## NbMn2 in No. 194
r2SCAN meta-GGA results
highest magnetic moment on any atom: 2.98 Bohr magnetons
magnetisation μ0M: 0.00 T
magnitude of the spin polarisation P at the Fermi energy: 0.00 %

## Ta2NbB2 in No. 127, (111) facet
r2SCAN meta-GGA results
workfunction: 4.51 eV

## Ag8GeAs7Se16 in No. 2
r2SCANh results
heat of formation: -0.09 eV/atom

## Ta2Co3Si in No. 194
r2SCAN meta-GGA results
calculated density: 12.55 g/cm³
E_compound − E_competing phases: 14 meV per atom
cohesive energy Ec: 6.19 eV/atom
density of states at the Fermi level: 0.91 per eV per atom

## InMo6Se4S4 in No. 1
r2SCAN+rVV10 results
Wulff shape elongation: 1.02
flatness of the equilibrium crystal habit: 1.06
fractional area of the dominant set of symmetry-equivalent faces on the Wulff polyhedron: 21 %
average surface energy of the equilibrium crystal shape: 0.63 J m⁻²
ΔEf (5 nm particle): -0.591 eV/atom
particle sphericity from the Wulff construction: 0.90

## defect chalcopyrite ZnGa2Te4 in I-4
HSE06 hybrid DFT results
magnetization M: 0.00 μ_B/atom

## SrCdGa3 in No. 119, (110) facet
r2SCAN meta-GGA results
workfunction: 3.68 eV

## SrCaYBiO6 in No. 2
HSEsol results
magnetization M: 0.00 μ_B/atom

## AuSbTe in No. 15
r2SCAN+rVV10 results
average volume per atom: 27.2 Å^3/atom

## La12Bi3SbO28 in No. 12
r2SCANh results
average volume per atom: 15.7 Å^3/atom

## Cu15Ga4Ge in No. 123
r2SCAN meta-GGA results
calculated density: 8.91 g/cm³
E_compound − E_competing phases: 16 meV per atom
cohesive energy Ec: 3.75 eV/atom
density of states at the Fermi level: 0.27 per eV per atom

## LaCu3Ni4O12 in No. 204, (100) facet
r2SCAN meta-GGA results
specific surface energy: 1.49 J m⁻²

## calcium oxalate in No. 53
r2SCAN meta-GGA results
compression modulus: 52 GPa

## K7Ca8Bi8ZnCl48 in No. 1
HSEsol results
calculated density: 2.94 g/cm³
E_compound − E_competing phases: 34 meV per atom

## Be7ZnSi8As4P12 in P1
HSE06 hybrid DFT results
calculated VBM–CBM gap: 1.66 eV

## CaMgF4 in P21/c
r2SCAN meta-GGA results
average volume per atom: 12.3 Å^3/atom

## CaY6Te8 in No. 225
r2SCAN+rVV10 results
average volume per atom: 30.7 Å^3/atom

## Tl2ThTe3 in No. 12, (001) facet
r2SCAN+rVV10 results
remark: may be polar
specific surface energy: 0.62 J m⁻²

## Ba4Ga2O7 in No. 14
HSE06 hybrid DFT results
calculated Eg (direct): 5.07 eV
calculated energy gap including spin-orbit interaction: 5.04 eV

## MgCo2B2 in No. 139, no spin
r2SCAN meta-GGA results
heat of formation: -0.23 eV/atom

## ordered Sn0.75Si0.25 in No. 115
r2SCAN+rVV10 results
magnetization M: 0.00 μ_B/atom

## aluminum arsenate in No. 82
r2SCAN's bands and phonons, by Fröhlich's formula results
larger of the electron and hole Fröhlich coupling constants, using r2SCAN phonons: 7.1

## ordered AlSb0.5P0.5 in No. 122, Pd_i defect
the study of a defect (r2SCAN, against HSE06's band edges) results
defect formation enthalpy at mid-gap EF under the growth conditions most favourable to the defect: 1.81 eV
formation energy of the interstitial with the Fermi level at midgap, referenced to the pure element: 0.50 eV

## V6NiGe in No. 200
r2SCAN meta-GGA results
calculated density: 7.03 g/cm³
E_compound − E_competing phases: 32 meV per atom
cohesive energy Ec: 4.82 eV/atom
density of states at the Fermi level: 1.00 per eV per atom